Simulation summary

Calculations on thallium copper oxide (Tl3Cu5O4) (#5) with HSE06 yield a calculated electronic band gap of 1.5 eV.